First-principles data

Calculations on the recoil ejection of H from the surface of HF/Si(100) at a coverage of 3.4 HF per nm² (starting from the clean p(2×2) buckled-dimer surface) (kick along the outward normal to the H atom, which has 1 H-Si bond to the surface and lies 0.08 Å below the highest atom, 1.18 nm² cell at 0 K) with DFT-r2SCAN (remark: Bader's method divides the host's own bonds unreliably) yield a mean Bader charge of the Si bonded to it (before the kick) of 0.61 e.